Computed values

Compound & Space group & Case & Functional & Result \\
\hline
SnSe2 & - & 2D form & HSE06 hybrid DFT & computed maximum gap around the Fermi energy 1.483 eV; computed energy gap between occupied and unoccupied states 1.483 eV \\
Sr2Pd4PSb3 & P-4m2 & sulfur substituting for phosphorus, 1-in-4 replacement & HSEsol & average DOS within approximately ±0.4 eV of the Fermi level 0.376 states/eV per atom \\
Ni2B & Pnma & neutral oxygen interstitial, 24 atoms per supercell & MS1 & average DOS within approximately ±0.4 eV of the Fermi level 0.474 states/eV per atom \\
Cd4HgS3Se2(010) & Imm2 & thickness t = 10.5 Å & Stillinger-Weber (force field) & surface energy σ 0.8 J/m2 \\